{"compound": "H–Si(100)(2×1) with one Si–H bond per dimer atom", "system": "band of the skeletal bend at C bonded to two C and O (mixed with the rock of CH3 bonded to C; C-C stretch of CH bonded to two C; the highest in wavenumber of 4 such; 2 modes per cell) at the reacting site after the step Si-H* + Ir(acac)3 → Si-Ir(acac)2* + Hacac, 1.2 nm² cell", "method": "rev-vdW-DF2", "remark": "the product may have lower forms", "harmonic band position averaged over modes with intensities as weights [cm^-1]": 919}
{"compound": "3C-SiC", "space_group": "F-43m, No. 216", "system": "Si self-interstitial, 3C polytype, charge 0, C2v symmetry, local vibrational mode: the 3rd highest of 4, mostly of atoms other than the defect's Si, in a phonon gap", "method": "PBEsol at r2SCAN's lattice", "remark": "its lab check passed, but had no case like this", "harmonic wavenumber [cm^-1]": 680}
{"compound": "2H-WSe2", "space_group": "P6_3/mmc, No. 194", "system": "Cl–N defect pair (Cl(Se)–N(Se)), 2H polytype, at the measured lattice, charge 0, C3v symmetry, local vibrational mode: the 3rd highest of 3, mostly of atoms other than the defect's N and Cl, in a phonon gap", "method": "PBEsol", "remark": "its lab check passed, but had no case like this", "harmonic wavenumber [cm^-1]": 166}
{"compound": "GaN", "system": "B–F defect pair (B(Ga)–F(i)), charge -1, C3v symmetry, local vibrational mode: the 3rd highest of 7, mostly of atoms other than the defect's F and B, 2-fold degenerate", "method": "HSE06 at r2SCAN's lattice", "harmonic wavenumber [cm^-1]": 799}
{"compound": "a-SiO2 (4.1 OH/nm²)", "system": "band of the wag of CH2 bonded to C and N (mixed with the umbrella of CH3 bonded to C; twist of CH2 bonded to C and N; one mode per cell) at the reacting site after the step O-H* + (O)2Hf(NEtMe)2* → (O)3Hf(NEtMe)* + HNEtMe (earlier: Hf(NEtMe)4 binds at O-H and loses NEtMe as HNEtMe, then the grafted group loses NEtMe as HNEtMe to another O-H), 1.5 nm² cell", "method": "rev-vdW-DF2", "remark": "such values missed their lab check in r2SCAN+rVV10; one small patch, and a learned potential made the glass; the product may have lower forms", "harmonic wavenumber [cm^-1]": 1338}
{"compound": "HfO2", "space_group": "Pca21", "system": "Ta on Hf's site next to interstitial H, charge -3, C1 symmetry, local vibrational mode: the highest of 3", "method": "r2SCAN", "harmonic wavenumber [cm^-1]": 1918, "wavenumber ν̃ in the harmonic approximation for ²H on the defect's H site [cm^-1]": 1363}
{"compound": "CdTe", "system": "As–Cl defect pair (As(Te)–Cl(Te)), charge 0, Cs symmetry, further mode above the host's phonon bands: the 3rd highest of 3, largest on an As with 4 Cd as neighbours", "method": "r2SCAN", "remark": "the structure may be metastable in r2SCAN", "harmonic wavenumber [cm^-1]": 200}
{"compound": "zincblende SiGe", "system": "P–O defect pair (P(Ge)–O(i)), an ordered alloy, charge +1, Cs symmetry, local vibrational mode: the 3rd highest of 7, mainly a stretch of Si-P", "method": "PBEsol at r2SCAN's lattice", "harmonic vibrational frequency (64-site supercell, single k-point) [cm^-1]": 447}
{"compound": "hexagonal La2O3", "space_group": "P-3m1", "system": "Al on La's site, charge -1, Cs but nearly C3v symmetry, local vibrational mode: the highest of 4", "method": "RPBE at r2SCAN's lattice", "remark": "its lab check passed, but had no case like this", "harmonic wavenumber [cm^-1]": 665}
{"compound": "bare ruthenium (0001) substrate", "system": "band of the antisymmetric deformation of CH3 bonded to N (the lower in wavenumber of 2 such; one mode per cell) at the reacting site after the step NMe2* → MeN=CH2* + H* (earlier: NMe2 is adsorbed alone), 1.0 nm² cell", "method": "rev-vdW-DF2", "remark": "such values missed their lab check in r2SCAN+rVV10; the product may have lower forms", "harmonic wavenumber [cm^-1]": 1382}
{"compound": "bare copper (110) substrate", "system": "band of the rock of CH3 bonded to N (the 2nd highest in wavenumber of 4 such; one mode per cell) at the reacting site after the step SiMe3(NMe2) → SiMe3* + NMe2*, 1.1 nm² cell", "method": "rev-vdW-DF2", "remark": "such values missed their lab check in r2SCAN+rVV10; the product may have lower forms", "harmonic wavenumber [cm^-1]": 1102}
{"compound": "β-Si3N4(0001) surface terminated with 6.0 NH2 and 6.0 NH per nm²", "system": "band of the symmetric Si-N stretch of NH bonded to two Si (mixed with the rock of SiH3 bonded to N; skeletal bend at SiH3 bonded to N; one mode per cell) at the reacting site after the step N-H* + SiH3(NiPr2) → N-SiH3* + HNiPr2, 1.5 nm² cell", "method": "rev-vdW-DF2", "remark": "such values missed their lab check in r2SCAN+rVV10; the product may have lower forms", "harmonic wavenumber [cm^-1]": 784}
{"compound": "HfZrO4", "space_group": "Pc, No. 7", "system": "C–Ga defect pair (C(O)–Ga(Hf)), polar orthorhombic phase, Hf and Zr in alternate (001) planes, charge +1, at a 4-fold site of O, C1 symmetry, local vibrational mode: the highest of 2", "method": "HSE06 at r2SCAN's lattice", "remark": "its lab check passed, but had no case like this", "harmonic wavenumber [cm^-1]": 978}
{"compound": "(2×1)-O on Mo(110), 0.5 ML, threefold hollow adsorption", "system": "band of the Mo-O stretch of OH bonded to three Mo (one mode per cell) at the reacting site after the step H2O → OH* + H* (H2O dissociates at a bond to H), 1.1 nm² cell", "method": "r2SCAN+rVV10", "remark": "such values missed their lab check in r2SCAN+rVV10; the product may have lower forms", "harmonic wavenumber [cm^-1]": 337, "harmonic wavenumber after deuteration (H → D) [cm^-1]": 312}
{"compound": "adsorbate-free amorphous InGaZnO4", "system": "band of the antisymmetric C-H stretch of CH3 bonded to Al (2 modes per cell) at the reacting site after the step AlMe2* → AlMe* + Me* (earlier: AlMe3 monomer dissociates at its bond to Me), 1.2 nm² cell", "method": "r2SCAN+rVV10", "remark": "such values missed their lab check in r2SCAN+rVV10; one small patch, and a learned potential made the glass; the product may have lower forms", "harmonic band position averaged over modes with intensities as weights [cm^-1]": 3088, "anharmonic wavenumber estimated from a Morse potential [cm^-1]": 2961, "harmonic wavenumber after deuteration (H → D) [cm^-1]": 2282}
{"compound": "cubic Y2O3", "system": "H–O defect pair (H(i)–O(i)), charge +1, C1 symmetry, local vibrational mode: the 2nd highest of 4, a bend or wag of H across its bond to O", "method": "PBEsol at r2SCAN's lattice", "remark": "the structure may be metastable in r2SCAN", "harmonic wavenumber [cm^-1]": 982}
{"compound": "2H-MoS2", "space_group": "P63/mmc", "system": "C on S's site next to W on Mo's site, 2H polytype, at the measured lattice, charge 0, Cs symmetry, local vibrational mode: the 2nd highest of 3", "method": "PBEsol", "harmonic wavenumber [cm^-1]": 614}
{"compound": "zinc-blende InP", "space_group": "F-43m", "system": "Be on In's site next to Sn on In's site, charge 0, Cs symmetry, local vibrational mode: the 2nd highest of 6", "method": "RPBE at r2SCAN's lattice", "harmonic vibrational frequency (64-site supercell, single k-point) [cm^-1]": 470}
{"compound": "Ge", "system": "Bi–H defect pair (Bi(Ge)–H(i)), at the measured lattice, charge 0, C3v symmetry, local vibrational mode: the 2nd highest of 2, a bend or wag of H across its bond to Ge, 2-fold degenerate", "method": "RPBE", "remark": "the cell may be too small", "harmonic vibrational frequency (64-site supercell, single k-point) [cm^-1]": 712}
{"compound": "hydroxylated α-Al2O3(0001), with 15.3 bridging OH per nm²", "system": "band of the bend of OH bonded to two Al (mixed with the wag of CH2 bonded to C and Ru; the 2nd highest in wavenumber of 3 such; one mode per cell) at the reacting site after the step Ru(dmbd)(CO)3 → Ru(dmbd)(CO)2* + CO (dmbd = 2,3-dimethylbutadiene), 1.4 nm² cell", "method": "rev-vdW-DF2", "remark": "such values missed their lab check in r2SCAN+rVV10; the product may have lower forms", "harmonic wavenumber [cm^-1]": 827}
{"compound": "bare Ir(111)", "system": "band of the rock of CH3 bonded to N (mixed with the antisymmetric N-C stretch of CH3 bonded to N; the 2nd highest in wavenumber of 3 such; 6 modes per cell) at the reacting site after the step Ti(NMe2)4 → Ti(NMe2)3* + NMe2*, 1.0 nm² cell", "method": "PBEsol", "remark": "such values missed their lab check in r2SCAN+rVV10; the product may have lower forms", "harmonic band position averaged over modes with intensities as weights [cm^-1]": 1093}
{"compound": "bare Rh(111)", "system": "band of the bend of CH bonded to two C and Co (mixed with the C-C stretch of CH bonded to two C and Co; the 3rd highest in wavenumber of 6 such; 2 modes per cell) at the reacting site after the step CoCp(CO)2 → Co(C5H5)(CO)* + CO*, 1.0 nm² cell", "method": "r2SCAN+rVV10", "remark": "such values missed their lab check in r2SCAN+rVV10; the product may have lower forms", "harmonic band position averaged over modes with intensities as weights [cm^-1]": 1063, "harmonic wavenumber after deuteration (H → D) [cm^-1]": 754}
{"compound": "saturated AlN(10-10) with one Al–NH2 bond per topmost Al and one N–H bond per topmost N", "system": "band of the bend of NH bonded to Al and Hf (mixed with the antisymmetric Al-N stretch of NH bonded to three Al; the lower in wavenumber of 2 such; one mode per cell) at the reacting site before the step N-H* + N-Hf(NH2)3* → (N)2Hf(NH2)2* + NH3 (earlier: HfCl4 binds at N-H and loses Cl as HCl, then NH3 replaces the grafted group's Cl with NH2, releasing HCl (three times)), 0.9 nm² cell", "method": "r2SCAN+rVV10", "remark": "less sure, as it couples to atoms that were held", "harmonic wavenumber [cm^-1]": 662}
{"compound": "zinc-blende GaAs", "space_group": "F-43m", "system": "Be on Ga's site next to Ga on As's site, charge -1, C3v symmetry, local vibrational mode: the 2nd highest of 2", "method": "RPBE at r2SCAN's lattice", "remark": "may lie within the host's longitudinal optical band", "harmonic vibrational frequency (64-site supercell, single k-point) [cm^-1]": 293}
{"compound": "c-BAs", "system": "vacancy–H defect pair (Vac(As)–H(i)), charge +1, C3v symmetry, further mode above the host's phonon bands: the highest of 2, largest on a B with 3 As as neighbours", "method": "r2SCAN", "harmonic wavenumber [cm^-1]": 751}